Computed values

InNb6Te3Se5 [P-6]
functional: r2SCAN
electronic density of states at the Fermi level N(EF): 0.28 per eV per atom